Computed values

1. initially bare ZrN(100) after substitution of 9.5 N/nm² by O, simulation cell with a 0.84 nm² cross-section parallel to the surface: r²SCAN+rVV10 (remark: from a provisional projection) mean ICOHP for O-Zr pairs where the added O binds to 5 Zr -2.52 eV, ICOBI-derived mean bond order of O–Zr bonds formed by added O having 5 Zr in the first coordination shell 0.33
2. amorphous Ga-Zn oxide (Ga:Zn = 2:1), O atom (bonded to 3 Ga; to 2 Ga and 1 Zn without the defect; 2.77 Å from the defect) at interstitial H (charge +1; as a hydroxyl; nearest metals Ga at 2.4 Å, Ga at 2.5 Å, Zn at 2.5 Å, Ga at 2.6 Å and Ga at 3.4 Å): LAK on r²SCAN geometries (remark: such values missed their lab check; a learned potential made the glass; includes a lasting rearrangement of the glass) ¹⁷O C_Q 5.47 MHz
3. Si–N bond cleavage in SiF3-NHSi(CH3)3 (a cluster model of SiCN) by H3PO4 in aqueous solution, 3 added explicit waters, c(etchant) = 1 mol/L, along the associative path: r²SCAN-D4/SMD//B3LYP-D4 (remark: this method missed its lab check) free energy of the pre-reaction complex with respect to the isolated reactants at 25 °C 28.0 kJ mol⁻¹, ΔG of the first intermediate (adduct) vs. separated reactants at 25 °C 9.6 kJ mol⁻¹, relative Gibbs energy of TS2 (hydrogen transfer, 25 °C, separated reactants as zero) 7.8 kJ mol⁻¹, ΔG of the second intermediate vs. separated reactants (adduct, 25 °C) -19.0 kJ mol⁻¹, free energy of the Si–O bond-forming transition state TS3 relative to the isolated reactants at 25 °C 3.6 kJ mol⁻¹, ΔG(separated reactants → adduct IM3) at 25 °C -39.7 kJ mol⁻¹
4. ZrSi2 (Cmcm), Au migration by the vacancy mechanism, on Si's site, paired with a vacancy of Si, axes c < a < b, rich limits set by the pure elements or spontaneous vacancies, ignoring other compounds: PBEsol on r²SCAN geometries (remark: the same calculation in r2SCAN missed its lab check; diffusion in real samples may be far faster) E_a for diffusion, equilibrium c_v, Zr-rich 1.66 eV, E_a for diffusion, equilibrium c_v, Si-rich 2.80 eV
5. diamond cubic Si (Fd-3m), (C_Si + C_Si) complex, spin magnetic moments of 1 and 0 μB in charge states -1 and -2, respectively: r2SCAN (remark: the pair isn't bound at some charges; such values missed their lab check) FWHM at 0 K of the luminescence from hole capture by a centre of charge -2 0.12 eV
6. wurtzite GaN (P63mc), (N_i + Fe_Ga) complex, spin magnetic moments of 4 and 3 μB in charge states 0 and -1, respectively: HSE06 (remark: such values missed their lab check) Franck–Condon shift d_FC in charge state 0, from the geometry of charge state -1 0.47 eV, Huang–Rhys factor in charge state 0, starting from the geometry of charge state -1 13, effective mode energy in charge state 0, one-dimensional 0/-1 configuration coordinate 29 meV, Franck–Condon shift d_FC in charge state -1, from the geometry of charge state 0 0.50 eV, Huang–Rhys factor in charge state -1, starting from the geometry of charge state 0 12, effective mode energy in charge state -1, one-dimensional 0/-1 configuration coordinate 34 meV
7. vitreous Hf2Si2O5N2, reaction Hf-N + HCl → Hf-Cl + H-N of one molecule with one Hf-N bond, at one 2.17 Å bond picked as typical, with the attacked Hf bonded to 3 N and 5 O, and the leaving N to 1 Si and 3 Hf at angles of 90°, 109° and 125° to the bond, in the product: r²SCAN+rVV10 (remark: a learned potential made the glass; other bonds change too; the molecule falls apart with no barrier; the attacked bond doesn't fully break) Hf···N separation of the attacked centre and the leaving atom 2.50 angstrom, d(Hf–Cl) between the attacked atom and the Cl from the molecule 2.70 angstrom, Cl–H distance (Cl from the molecule, H the transferred atom) 1.78 angstrom, N(leaving)–H(transferred) distance 1.04 angstrom
8. reaction Ti(CH3)(Cp)* → Ti(Cp)* + CH3* on Si/Ti-terminated C54-TiSi2(131) (axes a < b < c): harmonic transition-state theory on RPBE//rev-vdW-DF2 decadic logarithm of the forward rate coefficient in s⁻¹ at 200 °C 2.1, decadic logarithm of the forward rate coefficient in s⁻¹ at 300 °C 4.1, decadic logarithm of the forward rate coefficient in s⁻¹ at 400 °C 5.4, log10 of the backward rate constant in site⁻¹ s⁻¹ at 300 °C and unit coverages 8.8
9. a-InGaZnO (In:Ga:Zn = 3:1:1), In atom (bonded to 6 O at 2.05 to 2.40 Å), quenched sample no. 6, free of defects: r²SCAN with semicore states (remark: such values missed their lab check, which had only other elements; a learned potential made the glass) quadrupole coupling constant C_Q of ¹¹⁵In -212 MHz
10. cubic Y2O3, (F_O + Al_Y) complex, C1-symmetric defect with net charge 0: PBEsol at r²SCAN's lattice ⟨d(Al–O)⟩ over 4 O neighbors of the defect Al 1.868 angstrom, ⟨d(F–Y)⟩ over 2 Y neighbors of the defect F 2.272 angstrom
11. bare Mo(110), C atom (bonded to 3 H and N; one of 8 alike) of intact adsorbed Hf(NMe2)4, coverage 0.89 per nm²: RPBE ΔSCF on r²SCAN+rVV10 geometries (remark: not checked against measurements; the hole is probably overscreened in this small cell; a charge-transfer final state, so the main line may lie higher) core-level C 1s binding-energy shift (relative to C bonded to 3 H and N in gaseous Hf(NMe2)4, a mean over 8 such atoms, after adding the adsorbate-free surface's work function) 0.06 eV
12. bixbyite In2O3 (Ia-3), point defect Na_In, In site type: 6 × O at mean 2.18 Å, spin polarization 1 μB at q = -1 and 0 μB at q = -2: DD-r²SCAN (remark: one charge is never the lowest (negative U); the carrier changes its orbital on the way; the host also self-traps holes; such barriers missed their lab check, and real ones can be far lower) Marcus barrier for hole capture in charge state -2 0.07 eV
13. surface dissociation step CH2CNCCH2* + * → CH2CNCCH* + H* on Co/Si-terminated CoSi2(110): harmonic transition-state theory on RPBE//rev-vdW-DF2 decadic logarithm of the forward rate coefficient in s⁻¹ at 200 °C 3.0, decadic logarithm of the forward rate coefficient in s⁻¹ at 300 °C 4.7, decadic logarithm of the forward rate coefficient in s⁻¹ at 400 °C 5.9, log10 of the backward rate constant in site⁻¹ s⁻¹ at 300 °C and unit coverages 9.7
14. first intermediate in the aqueous cleavage of the Si-O bond of SiF-O at a corner of the prism Si6O9, on the edge between its two triangles, whose other corners bear H (a cluster model of SiO2) by H3PO4, 3 further explicit waters, etchant at 1 mol/L, associative path; at this point: adduct: ωB97M-V/SMD//B3LYP-D4 Wiberg bond index (WBI) for the Si-O bond to the departing group 0.65, intrinsic atomic orbital partial charge on the central silicon atom 1.92 e, intrinsic atomic orbital (IAO) charge of the departing oxygen -1.01 e
15. reaction Si(CH3)2(OC(CF3)(CHC(CF3)(O)))* → hfac* + Si(CH3)2* on Cu(111), hfac: hexafluoroacetylacetonate: optB88-vdW//rev-vdW-DF2 (remark: the same calculation in rev-vdW-DF2 missed its lab check; the top lies below the separated reactants or products) activation energy from the adsorbed reactant 0.49 eV
16. gaseous ZnCl(StBu), name: (tert-butanethiolato)chlorozinc: binary-encounter-Bethe (BEB) theory on G0W0 levels//ωB97X-D3(BJ) (remark: not checked against measurements) electron-impact total ionization cross section (TICS) at 70 eV 21.4 Å², electron-impact total ionization cross section (TICS) at 100 eV 20.7 Å², electron-impact total ionization cross section (TICS) at 200 eV 16.6 Å², electron-impact total ionization cross section (TICS) at 500 eV 9.96 Å², electron-impact total ionization cross section (TICS) at 1000 eV 6.14 Å²
17. interstitial Sn in amorphous Ti35Al15N50, starting positions at the largest voids, after relaxation, mean over sites: r2SCAN (remark: not checked against measurements; a learned potential made the glass) formation energy in the Sn-rich limit (bulk Sn reference) 1.84 eV
18. vitreous La2Si2O7, one He atom, at one cell's bottleneck, in a ring of 4 La and 4 O atoms, centred 1.65 Å from the nearest atom of the undisturbed glass, closest contact He to O 2.08 Å, at the transition state: r²SCAN+rVV10 (remark: a learned potential made the glass; bonds of the glass change) rigid-host harmonic ω_max of the guest 670 cm^-1, guest harm. vib. freq. (2nd highest, glass fixed) 310 cm^-1
19. cubic InP (F-43m), (Si_In + C_P) complex, charge 0, C3v symmetry, local vibrational mode: the highest of 6 found about its light atoms, shared by the defect's Si and C: r2SCAN (remark: further local modes may be missing) wave number within the harmonic approximation 658 cm^-1, vibrational wavenumber in the harmonic approximation using a cell with 64 sites and a single k point 663 cm^-1, harmonic frequency with ¹³C substituted for ¹²C at the defect C atom 637 cm^-1, harmonic frequency with the defect's ²⁸Si replaced by ³⁰Si 653 cm^-1
20. AlAs (F-43m), [100] tensile test at a constant confining pressure of 4 GPa, other stresses relaxed, stress and strain measured from the hydrostatically compressed state: r2SCAN (remark: past the first instability in r2SCAN) true stress σ at a tensile strain of 27.5% 28.1 GPa, true stress σ at a tensile strain of 30% 29.2 GPa, true stress σ at a tensile strain of 32.5% 29.6 GPa, true stress σ at a tensile strain of 35% 28.9 GPa
21. AlSb (F-43m) with Si replacing 1.56% of the Al atoms (2.7×10²⁰ cm⁻³), non-SOC calculation, ordered array of charge-neutral dopants, undoped r2SCAN+rVV10 cell parameters: LAK on r²SCAN geometries (remark: not checked against measurements) calculated centre of gravity of the impurity band in the band gap above the top of the valence band 1.56 eV, calculated lower edge of the in-gap impurity band relative to the VBM 1.29 eV, calculated in-gap impurity band top (VBM = 0) 1.65 eV, proportion of in-gap impurity band states occupied by electrons 50 %, Si character of the in-gap impurity band 17 %, combined contribution of the sites adjacent to the Si dopant to the in-gap defect band 40 %
22. amorphous In-Zn oxide (In:Zn = 1:3), O atom (bonded to 3 Zn; 2.94 Å from the defect) at interstitial H (charge +1; as a hydroxyl; nearest metals Zn at 2.3 Å, Zn at 2.4 Å, In at 2.7 Å, Zn at 2.9 Å and Zn at 3.2 Å): r2SCAN (remark: not checked against measurements; a learned potential made the glass; includes a lasting rearrangement of the glass; without the cell's charged background, about 0.2 eV higher per unit of positive charge; with the core hole its sign may differ) ΔE_B(O 1s, initial state) with respect to the pristine-film O average -0.39 eV, O 1s binding energy shift in the initial-state approximation, relative to the same atom without the defect 0.26 eV
23. CCCHCHCO(ads) → CCHCHCC(ads) + O(ads) on the Ir(100) surface: harmonic transition-state theory on RPBE//rev-vdW-DF2 decadic logarithm of the forward rate coefficient in s⁻¹ at 200 °C 1.4, decadic logarithm of the forward rate coefficient in s⁻¹ at 300 °C 3.3, decadic logarithm of the forward rate coefficient in s⁻¹ at 400 °C 4.6, log10 of the backward rate constant in site⁻¹ s⁻¹ at 300 °C and unit coverages 7.5
24. O-doped AlP (F-43m, 6.25% of P sites substituted, 1.5×10²¹ cm⁻³), periodic impurity array (q = 0), undoped r2SCAN latt. params., site sym. 3m, w/o SOC: r2SCAN (remark: not checked against measurements) calculated mean in-gap impurity-band position ⟨E_IB⟩ − E_VBM (majority spin) 1.38 eV, calculated onset of the in-gap majority-spin impurity band (VBM set to zero) 1.02 eV, calculated majority-spin in-gap impurity band maximum above the valence band edge 1.47 eV, filling fraction of the dopant-induced majority-spin band in the gap 100 %, O contribution to the majority-spin impurity band in the band gap 14 %, percentage of the dopant-induced majority-spin band in the gap residing on the atoms next to oxygen 35 %
25. PtSi (Pnma), MnP structure with b < a < c, under uniaxial tensile stress in the [001] direction: RPBE (remark: in r2SCAN the structure is unstable, or nearly so, even before it's strained) true stress σ at a tensile strain of 13.8% 14.2 GPa, true stress σ at a tensile strain of 14.4% 14.2 GPa, true stress σ at a tensile strain of 15% 5.74 GPa
26. borosilicate glass (BSG) with 4 B atoms per 15 Si atoms (Si30B8O72 cell), one triplet O2 molecule, at one cell's bottleneck, in a ring of 7 Si, 3 B and 10 O atoms, centred 2.49 Å from the nearest atom of the undisturbed glass, closest contact O to O 2.65 Å: PBE0-D3(BJ) on r²SCAN+rVV10 geometries (remark: not checked against measurements; the glass is a bond-switching model; the search can miss sites where the gas takes an electron or reacts) activation energy for permeation, from the gas phase to the top of the easiest path through the glass 0.28 eV, diffusion barrier (highest point on the lowest-barrier path through the glass, relative to the lowest-energy site) 0.53 eV
27. α-In2Se3-type monolayer AlGaTe3 (Te-Al-Te-Ga-Te, bottom to top), reversed state with the fourfold cation uppermost, in-plane lattice held at the polar value, polar state having the fourfold cation beneath: r2SCAN (remark: not checked against measurements; the polar form is unstable) out-of-plane electrostatic potential difference Δφ, vacuum above minus below 1.253 V
28. (101) surface of α-cristobalite SiO2 with 4.9 Q³ silanols/nm², band of the antisymmetric Sn-N stretch of N bonded to two C and Sn (mixed with the skeletal bend at N bonded to two C and Sn; 2 modes per cell) at the reacting site after the step O-SiMe3* + Sn(NMe2)4 → O-Sn(NMe2)3* + SiMe3(NMe2) (earlier: SiMe3(NMe2) binds at O-H and loses NMe2 as HNMe2), cell covering 1.6 square nanometres: r²SCAN+rVV10 (remark: the product may have lower forms) avg. bond length (stretching bonds) 2.042 angstrom, Cartesian IFC between the bonded atoms in the bond direction 13.5 eV/Å², participation of the named motion in the band 55 %
29. intermediate in the gas-phase ligand-exchange reaction RhH2F4 + AlH3 → RhH3F3 + AlH2F, quartet, whose only reacting bonds are the old Rh-F and the new Al-F: ωB97X-D3(BJ) Rh–Al distance for the extra bond between the two reactants 2.86 angstrom, Mayer bond order of the extra rhodium–aluminum bond connecting the two reactant fragments 0.17, H–Al distance for the extra bond between the two reactants 1.89 angstrom, Mayer bond order of the extra hydrogen–aluminum bond connecting the two reactant fragments 0.27, Σq_Hirshfeld (atoms of reactant 1) -0.19 e, net spin population on the first reactant fragment 1.89
30. 4H-SiC, point defect La_Si, 4H, Si(k) site, neutral charge state, 1 unpaired electron, defect concentration 1 × 10²⁰ cm⁻³, directionally averaged: r²SCAN + T-matrix and Boltzmann transport (remark: this method missed its lab check; leaves out scattering by the defect's spin or reorientation) κ_lat(200 K) 157 W m-1 K-1, κ_lat(400 K) 100 W m-1 K-1, κ_lat(600 K) 75.7 W m-1 K-1
31. H interstitial near the SiO2–Si(110) interface, d = 3.0 Å from interface 2 into a-SiO2, bonding: 1 O (q = +1), 1 Si (q = -1): TASK (remark: one site in one model; its rebonding leaves an atom further out short of a bond; the H stays a proton, with its electrons on the stack's own atoms; its depth differs with its charge; the same calculation in HSE06 missed its lab check) Hubbard U of the defect level, U_eff, with q = 0 as the middle charge state -0.26 eV
32. dissociation of adsorbed HI into adsorbed H and I on Si-terminated NbSi2(10-12) precovered with 9.8 Si per nm², 1.53 nm² of surface per periodic cell: harmonic transition-state theory on r²SCAN+rVV10//rev-vdW-DF2 (remark: the same calculation in rev-vdW-DF2 missed its lab check on clean surfaces' barriers; no saddle, as the path falls straight to the products) log10 of the backward rate constant in site⁻¹ s⁻¹ at 300 °C and unit coverages -2.6, log10 of the reactive sticking probability at 300 °C 0.0